Within DFT (PBEsol), perovskite potassium tantalate (initial space group P4mm) is found to have a K$_{0}$ of 204 GPa. Experiment gives it a bulk modulus of 230 GPa.